DFT results

rev-vdW-DF2 predicts that the band of the umbrella of CH3 bonded to Si (2 modes per cell) at the reacting site after the step O-H* + SiMe3(NEt2) → O-SiMe2(NEt2)* + CH4 on (101)-oriented alpha-cristobalite SiO$_{2}$ with 4.9 Q3 Si-OH surface sites per nm² (1.6 nm² cell) (remark: not checked against measurements; the product may have lower forms) has an infrared intensity (per cell, field normal to the surface) of 30 km/mol.